First-principles data

[r²SCAN+rVV10//rev-vdW-DF2] reaction Co(acac)2(g) + 16 H2O(g) → Co(s) + 10 CO2(g) + 23 H2(g), acac: acetylacetonate (remark: this method missed its lab check, putting depositions too far uphill): reaction energy from total electronic energies = 10.87 eV, free energy change of the reaction at 200 °C, 1 bar of each gas = -1.79 eV, free energy change of the reaction at 300 °C, 1 bar of each gas = -3.56 eV, free energy change of the reaction at 400 °C, 1 bar of each gas = -5.39 eV